Calculated properties

V2Mn3O8 (P-1) | r2SCAN+rVV10 | formation energy per atom -2.37 eV atom⁻¹